Calculated properties

[r2SCAN meta-GGA] tetragonal Ca3LaSn12 (P4/mmm): ħω_p (intraband, unscreened) = 5.06 eV, lowest bare plasma energy over all polarisations = 5.00 eV, lowest volume plasmon energy Ep = 13.31 eV, negative of the ratio of the real to the imaginary part of the permittivity at 633 nm = 1.4, solar absorptance of an opaque sample = 20 %, visible light transmittance of a 10 nm film = 19 %
[r2SCAN+U+rVV10] monoclinic CuMn5O12 (C2/m): local magnetic moment on Cu = -0.33 Bohr magnetons
[r2SCAN meta-GGA] rhombohedral Co2PtSi4 (R-3m): ħω_p (intraband, unscreened) = 6.14 eV, lowest bare plasma energy over all polarisations = 4.32 eV, lowest volume plasmon energy Ep = 19.97 eV, negative of the ratio of the real to the imaginary part of the permittivity at 633 nm = 0.34, solar absorptance of an opaque sample = 42 %, visible light transmittance of a 10 nm film = 37 %
[r2SCAN meta-GGA] trigonal LuCuS2 (P3m1): electron effective mass for density of states calculations = 2.2 m_0, effective density of states at the conduction band edge at 300 K = 8.3e+19 cm^-3, energy offset of the second conduction band from the first = 1.99 eV, hole effective mass = 0.72 m_0, m*_DOS,h = 1.2 m_0, valence band effective density of states Nv at 300 K = 3.5e+19 cm^-3
[r2SCAN meta-GGA] rhombohedral Cu9S5 (R-3m): formation enthalpy = -0.17 eV atom⁻¹
[r2SCAN meta-GGA] orthorhombic VNiAs2 (Pnma): V-3d N(EF) per eV per V atom = 0.81, Ni-3d N(EF) per eV per Ni atom = 0.40, As-4s N(EF) per eV per As atom = 0.023, As-4p N(EF) per eV per As atom = 0.17
[r2SCAN + SOC] CuAu-ordered GaAlN2 (P-4m2): VB spin splitting = 0.00 meV, conduction-band spin splitting = 0.00 meV
[r2SCAN meta-GGA] Sc2CoNiAl (Imm2): Sc 3d PDOS per atom integrated over occupied states = 1.9, centroid of the occupied Sc 3d PDOS (EF = 0) = -2.00 eV, Co 3d PDOS per atom integrated over occupied states = 8.0, centroid of the occupied Co 3d PDOS (EF = 0) = -1.55 eV, Ni 3d PDOS per atom integrated over occupied states = 8.9, centroid of the occupied Ni 3d PDOS (EF = 0) = -2.25 eV
[r2SCAN shifted to the HSE06 gap] Ta3Ni5Sb5 (C2): static index of refraction (electronic only) = 4.27, electronic dielectric constant = 18.2, optical constant n at 589 nm = 5.09, long-wavelength birefringence = 0.048, optical anisotropy Δn (589 nm) = 0.340, direct optical absorption onset E_onset at 1 μm⁻¹ = 1.24 eV
[r2SCAN meta-GGA] triclinic Pt13B2 (P-1): volume = 15.2 Å3/atom
[r2SCAN+rVV10] triclinic C6H17Cl2N3O5Pt (P-1): spin-orbit-corrected cohesive energy E_coh = 4.15 eV atom⁻¹
[r2SCAN meta-GGA] CrPd9Bi2 (P4/mmm): Cr-3d N(EF) per eV per Cr atom = 1.93, Pd-4d N(EF) per eV per Pd atom = 0.34, Bi-6s N(EF) per eV per Bi atom = 0.046, Bi-6p N(EF) per eV per Bi atom = 0.28